DFT results

formula; symmetry; case; theory; remark; result
Ge5 Si5 Sn4; R3m, No. 160; under biaxial strain of +1% in the (0001) plane; PBEsol; -; "energy relative to the unstrained cell 2.108 meV/atom; mean in-plane stress, positive in tension 1.404 GPa"
Cd3 S2 Te2 Zn1; R3m, No. 160; under biaxial strain of +0.5% in the (0001) plane; PBEsol; -; "energy relative to the unstrained cell 0.389 meV/atom; mean in-plane stress, positive in tension 0.450 GPa"
Ge2 Hg1 Mg1 P4; I-4, No. 82; +2.4% axial strain along [001] at fixed cross-section; SevenNet-0+D3(BJ) (machine-learned potential); -; "energy relative to the unstrained cell 2.888 meV/atom; uniaxial stress, positive in tension 1.736 GPa"
B1 Mg3 N3; P4/mmm, No. 123; under biaxial strain of +2% in the (001) plane; MACE-MPA-0 (machine-learned potential); -; "energy relative to the unstrained cell 5.242 meV/atom; mean in-plane stress, positive in tension 3.781 GPa"
brookite TiO2; -; shear strain of +3.6% between the [001] and [100] directions; SevenNet-l3i5+D3(BJ) (machine-learned potential); -; "energy relative to the unstrained cell 4.026 meV/atom; shear stress 3.306 GPa"
CaAu2GeS2Se2; C2; -1.2% biaxial strain in the (100) plane; MACE-MPA-0+D3(BJ) (machine-learned potential); -; "energy relative to the unstrained cell 0.726 meV/atom; mean in-plane stress, positive in tension -0.423 GPa"
S3 Se1 W2; Cm, No. 8; under biaxial strain of +2.4% in the (100) plane; SevenNet-0+D3(BJ) (machine-learned potential); -; "energy relative to the unstrained cell 16.03 meV/atom; mean in-plane stress, positive in tension 5.744 GPa"
hexagonal-diamond Ge; P63/mmc, No. 194; under biaxial strain of +3% in the (11-20) plane; MS-PBEl; doubtful: the result may have an error that comes from the set-up or the analysis; energy relative to the unstrained cell 24.39 meV/atom
CuMoO4-III; -; under biaxial strain of +2% in the (001) plane; PBEsol; doubtful; "energy relative to the unstrained cell 4.479 meV/atom; mean in-plane stress, positive in tension 3.830 GPa"
Cl1 H1 S1 Ti1; R3m, No. 160; under biaxial strain of -1.6% in the (0001) plane; CHGNet 0.3.0+D3(BJ) (machine-learned potential); -; "energy relative to the unstrained cell 4.085 meV/atom; mean in-plane stress, positive in tension -2.775 GPa"
rhombohedral LaAlO3; R-3c, No. 167; shear strain of +1.5% between the [0001] and [11-20] directions; PET-OMat-S (machine-learned potential); -; "energy relative to the unstrained cell 0.475 meV/atom; shear stress 1.407 GPa"
O8 Ti1 Zr3; I-42m, No. 121; (001) biaxial strain, ε_∥ = +1.6%, ε_⊥ = 0; PET-MAD-S 1.6 (machine-learned potential); -; "energy relative to the unstrained cell 9.671 meV/atom; mean in-plane stress, positive in tension 8.449 GPa"
Ca1 Hf1 Na2 Te4; P2/m, No. 10; under biaxial strain of +2% in the (010) plane; r2SCAN; -; "energy relative to the unstrained cell 4.735 meV/atom; mean in-plane stress, positive in tension 1.198 GPa"
Co4 Cu3 Ni1; R-3m, No. 166; (10-10) biaxial strain, ε_∥ = +1%, ε_⊥ = 0; EAM (force field); -; "energy relative to the unstrained cell 2.508 meV/atom; mean in-plane stress, positive in tension 3.360 GPa"
B4 Co1 Fe2 Ni1; Amm2, No. 38; under biaxial strain of -0.5% in the (010) plane; PET-OMat-S (machine-learned potential); -; "energy relative to the unstrained cell 0.603 meV/atom; mean in-plane stress, positive in tension -2.438 GPa"
tetragonal BaMoO4; -; -3% strain applied along the [100] axis; PET-MAD-S 1.6 (machine-learned potential); -; "energy relative to the unstrained cell 2.386 meV/atom; uniaxial stress, positive in tension -1.464 GPa"
hexagonal Gd2O3; P-3m1; +0.5% biaxial strain in the (10-10) plane; rigid-ion Morse (force field); -; "energy relative to the unstrained cell -0.126 meV/atom; mean in-plane stress, positive in tension -0.260 GPa"
Al1 Co1 Mn1 Ta1; F-43m, No. 216; under biaxial strain of +1.6% in the (110) plane; PET-OMat-S+D3(BJ) (machine-learned potential); -; "energy relative to the unstrained cell 8.707 meV/atom; mean in-plane stress, positive in tension 6.605 GPa"
As1 In1 Se1 Zn1; R3m, No. 160; (0001) biaxial strain, ε_∥ = +4.5%, ε_⊥ = 0; PBEsol; -; "energy relative to the unstrained cell 38.91 meV/atom; mean in-plane stress, positive in tension 4.981 GPa"
B1 C1 Co2 Rh2 Y4; I4/mmm, No. 139; -1.5% axial strain along [001] at fixed cross-section; SevenNet-l3i5 (machine-learned potential); -; "energy relative to the unstrained cell 4.903 meV/atom; uniaxial stress, positive in tension -5.848 GPa"
Ge5 In2 Sn3 Sr4 Zn6; Fmm2, No. 42; under biaxial strain of +0.75% in the (001) plane; PET-OMat-S (machine-learned potential); -; "energy relative to the unstrained cell 0.524 meV/atom; mean in-plane stress, positive in tension 0.478 GPa"
MgCd2Zn4Te7; R3m; -0.75% biaxial strain in the (0001) plane; MACE-MPA-0 (machine-learned potential); -; "energy relative to the unstrained cell 0.897 meV/atom; mean in-plane stress, positive in tension -0.598 GPa"
Al2 Ga2 In2 Se1 Te5; Cm, No. 8; +1.5% strain applied along the [010] axis; r2SCAN+D3(BJ); -; "energy relative to the unstrained cell 1.308 meV/atom; uniaxial stress, positive in tension 0.892 GPa"
Fe2Co7Pt3; Cm; -3% biaxial strain in the (001) plane, other dimensions held; PET-OMat-S (machine-learned potential); -; "energy relative to the unstrained cell 20.06 meV/atom; mean in-plane stress, positive in tension -9.354 GPa"